Q: What does r²SCAN+rVV10 give for trigonal Ga2YN3 [P-3m1, No. 164] (remark: without LO-TO splitting)?
A: The maximum zone-center phonon frequency (no LO-TO splitting) is 641 cm⁻¹.

Q: What does rigid-ion Morse (force field) give for monoclinic Co3MgO4 [Pm, No. 6]?
A: The frequency of the lowest Γ-point optical mode (negative values denote imaginary frequencies) is 94.30 cm⁻¹.

Task: estimate the PBE+D3(BJ) result for monoclinic Mo2Ta2S5Te3 [Cm, No. 8].
Answer: formation energy -0.77 eV/atom

Task: estimate the DFT-PBEsol result for NiAs-type BiNi (+0.8% biaxial strain parallel to (11-20)).
Answer: unit cell dimension a 4.121 Å, c-axis lattice parameter 5.210 Å, calculated density 11.70 g/cm^3, mean distance to the closest neighbouring atom 2.653 Å, d_min(Ni–first shell) 2.605 Å and d_max from Ni to its first coordination shell 2.712 Å
As measured, unstrained BiNi (NiAs type, P63/mmc) has a = 4.07, c = 5.35 Å.

Q: What does DFT-PBE give for wurtzite ZnS [P63mc]?
A: The unit cell dimension a is 3.846 Å, the c-axis lattice parameter is 6.308 Å, the calculated density is 4.004 g/cm^3, the mean distance to the closest neighbouring atom is 2.357 Å, the d_min(Zn–first shell) is 2.357 Å and the d_max from Zn to its first coordination shell is 2.362 Å.
When it is measured, a = 3.814, c = 6.258 Å (hexagonal) and the density is 4.09 g/cm³ (wurtzite 2H, X-ray density).

Q: What does PBE+D3(BJ) give for orthorhombic GaAuSSe [Pmm2, No. 25]?
A: The calculated density is 7.659 g/cm^3, the mean distance to the closest neighbouring atom is 2.548 Å, the unit cell dimension a is 3.998 Å, the b lattice parameter is 4.079 Å, the c-axis lattice parameter is 5.022 Å and the mean bond length between the Ga site and its 8 nearest neighbours is 2.716 Å.

Q: What does DFT-PBEsol give for Ti3Cr2N5 [C2/m] (-0.8% biaxial strain in the (010) plane)?
A: The d_max from Ti to its first coordination shell is 2.112 Å and the out-of-plane strain ε_⊥ for the (010) orientation is 0.340 %.

Task: estimate the HSE06@PBE result for a two-dimensional (2D) nanosheet of SnZrN2Cl2 (+1% equibiaxial in-plane strain).
Answer: ionisation energy 7.83 eV

Q: What does PET-OMat-S (machine-learned potential) give for rhombohedral NiFeO3 [R-3, No. 148] (-1% biaxial strain parallel to (10-10))?
A: The strain energy E_s is 1.445 meV/atom and the ⟨σ_∥⟩ (tension positive) is -2.333 GPa.

Task: estimate the revPBE result for cubic Zn2ScAu [Fm-3m, No. 225].
Answer: formation energy -0.44 eV/atom

Task: estimate the DFT (LDA) result for L12 Pt3In [Pm-3m].
Answer: D(E) averaged from about 0.2 eV below to about 0.2 eV above E_F 0.750 states/eV per atom and mean carrier speed at the Fermi energy 3.936 10⁵ m/s

Q: What does HSE06@PBE give for chalcopyrite ZnGeAs2 [I-42d, No. 122] (-1.5% biaxial strain parallel to (110))?
A: The theoretical direct band gap is 0.999 eV.
Experimentally, unstrained ZnGeAs2 (chalcopyrite, I-42d) has a band gap of 1.15 eV (at Γ).